anatase titanium dioxide, beryllium interstitial migration, path: the lowest for long-range travel, charge +2 / r2SCAN (remark: not checked against measurements) / migration barrier 1.25 eV / migration volume (positive if pressure raises the barrier) -0.5 Å³ / slope of the migration barrier with tensile biaxial strain in the (001) plane -148 meV/% / slope of the migration barrier with tensile strain under uniaxial stress along [100] (minimum over orientations) -93 meV/% / slope of the migration barrier with tensile strain under uniaxial stress along [100] (maximum over orientations) -27 meV/%
Ca/Ti co-substituted wurtzite AlN with cation-site fractions of 8.33% Ca and 8.33% Ti, biaxially strained (+1%) (0001) film, single Al₄₀Ca₄Ti₄N₄₈ SQS, coherent polarization reversal through the layered hexagonal phase / HSE06 on r²SCAN+rVV10 geometries / calculated band gap (at the transition state) 2.14 eV
rutile SnO2 (space group P42/mnm), Nb on Sn's site next to a vacancy of Sn, charge -2, spin 1/2, about C1 symmetry, nucleus: Nb with 6 O at 1.80 to 2.17 Å, part of the defect, 5.02 Å from the atom with the most spin / r²SCAN on HSE06 geometries (remark: not checked against measurements) / quadrupole coupling eQVzz/h of ⁹³Nb 60.8 MHz
cubic ScAl (space group Pm3̄m), vacancy-mediated gold diffusion, substitutional on the Sc site, paired with V_Sc / RPBE on r²SCAN geometries (remark: the same calculation in r2SCAN missed its lab check; the whole cell distorts, so it may depend on the cell's size; an upper bound) / activation energy of diffusion at a fixed vacancy concentration 0.96 eV